Calculated properties

Calculations on Ga substituting for Zn (site 1 of 7) in MgZn7O8 (R3m) (1 in 21) with r2SCAN (remark: doubtful) yield a theoretical largest E_g near the Fermi energy of 0.842 eV.
With DD-RSH-CAM, we obtain for a Pb_Na center in orthorhombic RbNa2AuO2 (Pnnm, orthorhombic) (1 out of 16) a theoretical largest E_g near the Fermi energy of 2.135 eV, a theoretical electronic gap between occupied and empty levels of 2.091 eV, a net spin magnetic moment per cell of 1 μ_B and a maximum atom-resolved spin moment of 0.236 μ_B.
Calculations on F substituting for O (4-fold site) in Na4MoN2O2 (P-1) (1 in 8) with LDA (remark: doubtful) yield a theoretical largest E_g near the Fermi energy of 1.352 eV.
Calculations on a two-dimensional (2D) nanosheet of LaTlI with BEEF-vdW yield a theoretical largest E_g near the Fermi energy of 0.579 eV and a theoretical electronic gap between occupied and empty levels of 0.579 eV.
Calculations on tetragonal Sr5Cu2O8 (I4/mmm, tetragonal) with HSE06 yield a theoretical largest E_g near the Fermi energy of 2.082 eV and a theoretical electronic gap between occupied and empty levels of 2.082 eV.
With HSE06, we obtain for an Al_Cu center (site 1 of 2) in kesterite-type Cu2ZnSnSe4 (1 out of 8) a theoretical largest E_g near the Fermi energy of 0.466 eV and a theoretical electronic gap between occupied and empty levels of 0.000 eV. In experiments on undoped Cu2ZnSnSe4 (kesterite, I-4), the band gap is 1.0 eV (approximate value).
Calculations on wurtz-stannite Cu2CdSiS4 with rVV10 yield a theoretical largest E_g near the Fermi energy of 0.963 eV and a theoretical electronic gap between occupied and empty levels of 0.963 eV. As measured, it has a band gap of 2.45 eV (wurtz-stannite, 300 K, indirect).
Calculations on a neutral V_O center (next to 3 Mn) in rhombohedral ZnMn3O7 (R-3, rhombohedral) (44 atoms per supercell) with HSE06 (remark: not the ground state; doubtful) yield a theoretical largest E_g near the Fermi energy of 1.827 eV.